[r²SCAN] orthorhombic Gd₅Sc₃O₁₂ (I2₁2₁2₁, orthorhombic): net moment = 0.3 μB per atom
[r²SCAN+rVV10] orthorhombic ordered Na₀.₅Li₀.₅Ca₂SbO (Pmm2, orthorhombic): net moment = 0.0 μB per atom
[r²SCAN] tetragonal NdNi₂Sb₂ (I4/mmm, tetragonal) (remark: 4f moments left out): net moment = 0.0 μB per atom
[r²SCAN] monoclinic Y₂GeO₅ (C2/m, monoclinic): net moment = 0.0 μB per atom
[r²SCAN] LiHf4TiCo5Sb4Te2 (P3m1): net moment = 0.0 μB per atom
[r²SCAN+rVV10] rhombohedral HfRu₂Ir₂Ga₂Al (R3m, rhombohedral): net moment = 0.0 μB per atom
[r²SCAN] rhombohedral Hf₆CCl₁₂ (R3̄, rhombohedral): net moment = 0.0 μB per atom
[r²SCAN] orthorhombic NaBaBr₃ (Pnma, orthorhombic): net moment = 0.0 μB per atom
[r²SCAN] trigonal Ca₂InO(OH)₃ (P3̄m1, trigonal): net moment = 0.0 μB per atom
[r²SCAN+rVV10] trigonal Ba₆IrPtBi (P312, trigonal): net moment = 0.0 μB per atom
[r²SCAN] monoclinic NiV₂O₆ (C2/m, monoclinic) (remark: the magnetic order is undecided): net moment = 0.0 μB per atom
[r²SCAN] rhombohedral Li₂TiO₂ (R3m, rhombohedral): net moment = 0.0 μB per atom